Computed values

r2SCAN on r2SCAN+rVV10 geometries gives P3̅m1 HfS₂ with Br at 1.7×10²¹ cm⁻³ on 5.56% of S sites (neutral impurities arranged periodically in the bulk layered host, at the pure host's r2SCAN+rVV10 lattice constants) (remark: not checked against measurements) a shift of the Fermi level relative to the conduction band edge due to spin-orbit coupling (rigid-band undoped host, same electron count) of 0.000 eV.
DFT-r2SCAN predicts that Zn-doped SiGe (F-43m, 7.3×10²⁰ cm⁻³, 3.12% of Ge sites substituted) (ordered alloy host at its undoped r2SCAN lattice constants, with a periodic neutral impurity array) (remark: not checked against measurements) has a spin-orbit-induced change in the band-filling energy E_v − E_F of the undoped host at equivalent rigid-band hole doping of 0.056 eV.
DFT-r2SCAN gives InSb (F-43m) with Si on 3.12% of the In sites (4.5×10²⁰ cm⁻³) (periodic array of neutral dopants, at the undoped r2SCAN+rVV10 lattice) (remark: not checked against measurements) a shift of the Fermi level relative to the conduction band edge due to spin-orbit coupling (rigid-band undoped host, same electron count) of -0.122 eV.
DFT-r2SCAN predicts that InAlP2 (P-4m2) with Si on 6.25% of the P sites (1.4×10²¹ cm⁻³) (ordered alloy, periodic array of neutral dopants, at the undoped r2SCAN lattice) (remark: not checked against measurements) has a spin-orbit-induced change in the band-filling energy E_v − E_F of the undoped host at equivalent rigid-band hole doping of 0.026 eV.
DFT-r2SCAN predicts that β-Ga2O3 (C2/m) with Ta on 4.17% of the Ga sites (1.6×10²¹ cm⁻³) (periodic array of neutral dopants, site beside 6 O, at the undoped r2SCAN lattice, site symmetry m) (remark: not checked against measurements) has a shift of the Fermi level relative to the conduction band edge due to spin-orbit coupling (rigid-band undoped host, same electron count) of 0.000 eV.
r2SCAN on r2SCAN+rVV10 geometries gives 2H-MoS2 (P63/mmc) with Sb on 1% of the S sites (3.7×10²⁰ cm⁻³) (bulk layered crystal, periodic array of neutral dopants, at the undoped r2SCAN+rVV10 lattice) (remark: not checked against measurements) a spin-orbit-induced change in the band-filling energy E_v − E_F of the undoped host at equivalent rigid-band hole doping of 0.000 eV.